{"formula": "Nb3Cr", "sg": "C2/m", "xc": "PET-OMat-S (machine-learned potential)", "G_H [GPa]": 24.47, "E_VRH [GPa]": 70.29, "Poisson's ratio (Voigt–Reuss–Hill average)": 0.436, "polycrystalline longitudinal sound velocity [km s⁻¹]": 5.123, "transverse wave speed c_T in a polycrystalline solid [km s⁻¹]": 1.724, "θ_D from the mean sound velocity [K]": 228.5}
{"formula": "NaAcFeH6", "sg": "P3m1", "case": "Na_Fe^×, 54-atom cell, from the pure elements", "xc": "r2SCAN", "formation energy E_f [eV]": 1.43}
{"formula": "Pd5BiSe", "sg": "P4/mmm", "case": "Pb substituting for Bi, 1 in 4", "xc": "mBEEF", "remark": "doubtful: it includes the strain energy of another functional's geometry", "substitution energy E_sub [eV]": -0.08}
{"formula": "GaAl6As7", "sg": "R3", "case": "Si_As (site 1 of 3), 1 in 28", "xc": "r2SCAN", "substitution energy E_sub [eV]": 2.36}
{"formula": "ordered Sr0.5Ca1.5Zn", "sg": "P4mm", "case": "Cu_Zn (next to 4 Ca and 4 Sr), 1 in 8", "xc": "PBEsol", "substitution energy E_sub [eV]": 0.49}
{"formula": "Ni8SnAs2", "sg": "P-1", "case": "(100) surface, 12.3 Å film", "xc": "MS-PBEl", "remark": "doubtful: it includes the strain energy of another functional's geometry", "surface energy per unit area [J/m²]": 1.44}
{"formula": "RuIr", "sg": "Pmma", "case": "(001) surface, 9.4 Å film", "xc": "HSE06", "remark": "doubtful: it includes the strain energy of another functional's geometry", "surface energy per unit area [J/m²]": 3.22}
{"formula": "SrAgP(11-20) slab", "sg": "P63/mmc", "case": "6.5 Å film", "xc": "r2SCAN", "conduction band minimum below the vacuum level [eV]": 3.71}
{"formula": "In2Ge2O7", "sg": "Fd-3m", "xc": "HISS", "calculated maximum gap around the Fermi energy [eV]": 4.229, "calculated HOMO-LUMO energy gap ΔE_HL [eV]": 4.229, "experiment": "In2Ge2O7 (C2/m): band gap 4.43 eV"}
{"formula": "Ca3IrAl3Si2(10-10) slab", "sg": "P-62m", "case": "11.8 Å film", "xc": "r²SCAN+rVV10", "surface energy per unit area [J/m²]": 1.24}
{"formula": "InAl2P2As", "sg": "P63mc", "case": "S_As, 1 in 8", "xc": "HSE06", "calculated maximum gap around the Fermi energy [eV]": 1.034, "calculated HOMO-LUMO energy gap ΔE_HL [eV]": 0.000}
{"formula": "LiNbO3-type ZnTiO3", "sg": "R3c", "case": "Rh substituting for Zn, 1 in 8", "xc": "r2SCAN", "substitution energy E_sub [eV]": 3.03}
{"formula": "Ir7Ni", "sg": "Fm-3m", "case": "Pt_Ni, 1 in 4", "xc": "MACE-MPA-0 (machine-learned potential)", "substitution energy E_sub [eV]": 0.10}
{"formula": "Rb2ReCl6", "sg": "Fm-3m", "case": "neutral He interstitial, 36-atom cell, from the pure elements", "xc": "r²SCAN+D3(BJ)-ATM", "remark": "not the ground state; doubtful: it includes the strain energy of another functional's geometry", "formation energy E_f [eV]": 0.22}
{"formula": "IrAl3(001) slab", "sg": "Cmcm", "case": "16.9 Å film", "xc": "MS-B86bl", "calculated energy band gap [eV]": 0.00}
{"formula": "ScPtGa", "sg": "P-6m2", "case": "neutral Ga vacancy, 36-atom cell, from the pure elements", "xc": "HSE06", "remark": "doubtful: it includes the strain energy of another functional's geometry", "formation energy E_f [eV]": 1.97}